DFT results

orthorhombic ordered In0.5Al0.5P(100) in Pmc2_1
functional: r2SCAN+rVV10
E_surf: 0.90 J m-2

triclinic Ni11Fe2O14(2-12) in P-1
functional: r2SCAN+U
E_surf: 1.10 J m-2

Sr2La2Mg2TaSbO12 in P21, (21-3) surface
functional: r2SCAN meta-GGA
remark: may be polar
E_surf: 1.49 J m-2

Y2Zr2O7 in Fd-3m, (211) surface
functional: DFT (PBEsol)
E_surf: 1.53 J m-2

RbPaO3 in Pm-3m, (310) surface
functional: r2SCAN meta-GGA
E_surf: 1.03 J m-2

HfReN3 in Cmcm, (131) surface
functional: r2SCAN meta-GGA
E_surf: 1.47 J m-2

hexagonal Nb12InPbSi4C6(11-21) in P-6
functional: r2SCAN meta-GGA
E_surf: 1.99 J m-2

hexagonal Sc3Ti2Ge3(0001) in P6_3/mcm
functional: DFT (PBEsol)
E_surf: 1.70 J m-2

orthorhombic BaNb2O6(112) in C222_1
functional: r2SCAN meta-GGA
E_surf: 1.00 J m-2

Be3GePN5 in P-4, (211) surface
functional: r2SCAN meta-GGA
remark: may be polar
E_surf: 2.79 J m-2

TaMo5HTe6I2 in P31, (01-12) surface
functional: r2SCAN meta-GGA
E_surf: 0.32 J m-2

tetragonal MnPtI4(100) in P4_2/mcm
functional: r2SCAN+U+rVV10
E_surf: 0.06 J m-2

tetragonal K2CdSnO4(100) in I-4
functional: r2SCAN meta-GGA
E_surf: 0.60 J m-2

rhombohedral Na2Ba3Sr3Ca2B6N12(10-10) in R-3m
functional: r2SCAN meta-GGA
E_surf: 0.94 J m-2

cubic Cd30SnSe24S8(210) in P-43m
functional: r2SCAN+rVV10
remark: may be polar
E_surf: 0.68 J m-2

cubic TiFe(111) in Pm-3m, spin polarisation off
functional: r2SCAN meta-GGA
E_surf: 3.25 J m-2

CsCl-type ScRu(110)
functional: r2SCAN meta-GGA
E_surf: 2.04 J m-2

orthorhombic Zn2InSbTe2(010) in Imm2
functional: r2SCAN+rVV10
E_surf: 0.41 J m-2

monoclinic NbO2(11-1) in P2_1/c
functional: r2SCAN meta-GGA
E_surf: 1.09 J m-2

hexagonal Be3TaN3(20-21) in P6_3/mmc
functional: r2SCAN meta-GGA
E_surf: 1.73 J m-2

orthorhombic HgZn2Te3(130) in Imm2
functional: r2SCAN+rVV10
E_surf: 0.44 J m-2

hexagonal LiPb3SiS4Br3(10-10) in P6_3
functional: r2SCAN meta-GGA
E_surf: 0.20 J m-2

orthorhombic TlO(OH) in Pnma, (100) surface plane
functional: r2SCAN+rVV10
E_surf: 0.64 J m-2

hexagonal BaBe3O4(10-10) in P-62c
functional: r2SCAN meta-GGA
E_surf: 1.19 J m-2